Calculated properties

C14H10N2 (P21/c, #14), at 2 GPa by HSE06+D3(BJ) => computed lowest direct band-gap energy E_dir 3.321 eV
Hf3 S1 Se3 Te2 (Cm, #8), on the lattice of Pt3SSe3Te2 by r²SCAN+rVV10 => mean density of states in a window of roughly ±0.2 eV centred on EF 0.104 states/eV per atom
Ag5Se2Cl (C2/m) by DFT-PBEsol (remark: doubtful: it relaxed to a cell whose proportions differ from the given one's by over 8%) => volume per atom 20 A^3/atom
Al4 V1 (I4/m, #87) by DFT-r2SCAN => frequency of the lowest Γ-point optical mode (negative values denote imaginary frequencies) 230.9 1/cm
In2B2PSb3 (P-4m2) by DFT-r2SCAN => calculated density 5.650 g/cm3, mean distance to the closest neighbouring atom 2.422 Å, a 4.005 Å, cell length c 11.87 Å, average distance from the B site to its 4 nearest neighbors 2.360 Å
Lu6 N2 O3 (C2/m, #12) by DFT-HSE06 => computed bandgap 0.0 eV
Ca1 O3 Sb1 (R-3, #148) by r²SCAN+D3(BJ) (remark: doubtful) => harmonic mean of the directional hole effective masses 1.300 mₑ
Ce1 In1 Pt4 (F-43m, #216), +2% biaxial strain in the (001) plane, other dimensions held by DFT-HSE06 => computed bandgap 0.0 eV [observed: unstrained Ce1 In1 Pt4 (cubic, F-43m): band gap 0 eV (a metal, no gap)]
NiCo6Pt (P-6m2) by DFT (LDA) => mean density of states in a window of roughly ±0.2 eV centred on EF 0.729 states/eV per atom, spin polarization ratio near the Fermi energy -50.38 %, GH 127.8 GPa, VRH-averaged elastic modulus E 331.1 GPa, elastic stiffness c11 446.3 GPa, elastic stiffness c12 195.7 GPa
CTe2 (Pbcn), +0.8% biaxial strain in the (001) plane by rVV10 => volume per atom 34 A^3/atom
Br3 F1 (Cmc21, #36) by DFT (LDA) (remark: doubtful) => effective mass of electrons 0.91 mₑ
Si2CSn (Pmm2), at 4.5 GPa by DFT-PBEsol (remark: doubtful: the average over energy may be far from the value at the Fermi level itself, and can even change the other way) => mean density of states in a window of roughly ±0.2 eV centred on EF 0.407 states/eV per atom
Al6 Pd1 (P4/mmm, #123) by DFT-HSE06 => volume per atom 17 A^3/atom
HfPdCoGa (F-43m) by MACE-MPA-0 (machine-learned potential) => volume per atom 15 A^3/atom
ZrMnPt2 (Pmmm), +1% biaxial strain in the (001) plane by r²SCAN-L (remark: not the ground state) => net magnetic moment μ 0.0 μB/atom
Ag2 In1 Sn4 (C2/m, #12) by DFT-PBEsol (remark: without LO-TO splitting) => ω_max(Γ) 138 1/cm